formula; symmetry; system; measured; theory; remark; result
Ag₃AlGa₂S₆; No. 159; +0.8% [112̄0] uniaxial strain; -; r²SCAN; -; calculated minimum direct band gap 1.639 eV
BaZrO₃; No. 11; -; BaZrO3 (cubic perovskite, Pm-3m): smallest direct gap = 5.3 eV (Γ-Γ); LDA; -; calculated minimum direct band gap 3.644 eV
HgTa2O6; P42/mnm; +3% biaxial strain in the (001) plane; -; HSE; -; "calculated minimum direct band gap 3.743 eV; ΔE vs. the undeformed cell 18.05 meV per atom; ⟨σ_∥⟩ (tension positive) 7.909 GPa"
C₁₄H₁₄N₄O₆; No. 2; at 2 GPa; -; DD-RSH-CAM; -; calculated minimum direct band gap 5.769 eV
Cs₂BaCd₂Se₄; No. 12; -; -; HSE; -; calculated minimum direct band gap 2.397 eV
C₁₀H₁₂P₂O₄; No. 2; -; -; MGGAC; -; calculated minimum direct band gap 4.313 eV
In₄Al₂Sb₃As₃; No. 115; -1.2% (001) biaxial strain; -; HSE; -; "calculated minimum direct band gap 0.397 eV; median optical excitation energy 4.003 eV"
ZrAs2O6F2; P-3m1; -; -; HSE06+D3; doubtful: it relaxed to a cell whose proportions differ from the given one's by over 8%; calculated minimum direct band gap 5.875 eV